DFT results

Al2GaZn (space group P4/mmm) by r2SCAN+rVV10 -> bulk modulus B0 83 GPa
SmLu3O6 (space group Ia-3) by HSE06 (remark: 4f levels left out) -> calculated bandgap 5.38 eV
L21 AlHfCu2 by PBEsol -> formation energy per atom -0.34 eV/atom
LuHO (space group Pnma) by r2SCAN -> formation energy per atom -2.46 eV/atom